Computed values

With HSE, we obtain for rhombohedral Al4GaP2As3(11-20) (R3m) (film 4.0 angstroms in thickness) a ⟨dNN⟩ of 2.341 Å, a separation of the film's two opposite outermost atomic planes of 2.538 Å and a minimum interatomic distance of 2.284 Å.
With HSE, we obtain for cubic PbHgNaSb (F-43m) a theoretical E_LUMO − E_HOMO of 0.070 eV.
With PBEsol+DMFT, we obtain for neutral Ti on the Al site (Ti_Al) in tetragonal AlMn2Ti (P4/mmm) (supercell size: 32 atoms) a largest long-lived d-shell local moment in the paramagnetic state of 1.589 Bohr magnetons and a largest instantaneous d-shell moment m_inst of 2.448 Bohr magnetons.
With r²SCAN+SOC, we obtain for a neutral N self-interstitial (N_i) in triclinic Zr3Hf2YN6 (P-1) (36-atom cell, chemical potentials of the pure elements) (remark: doubtful: it includes the strain energy of another functional's geometry) an energy of formation of 2.47 eV.
Calculations on a Mo-on-Co substitution (Mo_Co) in orthorhombic NiCoSi (Pnma) (x_Mo = 12.5%) with r²SCAN yield an electronic DOS in a window of about ±0.4 eV centered on the Fermi energy of 0.802 states/eV per atom.
Calculations on an As-on-Co substitution (As_Co) in tetragonal HfCo2Si2 (I4/mmm) (substitution level 1/10) with HSE yield a substitutional energy of 3.43 eV.
With HSE, we obtain for the (110) surface of NbCuAl (I4mm) (4.1 Å film) a WF of 4.44 eV.
With r²SCAN+SOC, we obtain for trigonal SnSi3C2Ge2 (P3m1) an electronic DOS in a window of about ±0.4 eV centered on the Fermi energy of 0.095 states/eV per atom.